Computed values

| compound | symmetry | case | functional | a-axis lattice constant [Å] | c [Å] | average bond length at the dopant site (6 nearest neighbors) [Å] | ΔV/V (per-atom volumes) [%] |
|---|---|---|---|---|---|---|---|
| Hf₂N₅NbTi₂ | R3m | Hf-site Zr (Zr_Hf) (site 1 of 2), 16.7% Zr substitution | DFT (r2SCAN) | 3.119 | 37.92 | 2.253 | 0.173 |